With PBEsol, we obtain for ordered Cd₀.₈Hg₀.₂S₀.₈Se₀.₂(010) in Imm2 (8.3 Å thin film) a theoretical Eg of 1.2 eV.

With PBEsol, we obtain for Pr₂Fe₂O₃Se₂(100) in I4/mmm (3.9 Å thin film) a theoretical Eg of 0.0 eV.

With HSE06+D3(BJ), we obtain for ordered TaSe₀.₇₅S₁.₂₅ in Cm a theoretical Eg of 0.0 eV.

Calculations on InSb₅Te₉ in Cm with HSE06+D3 yield a theoretical Eg of 0.3 eV.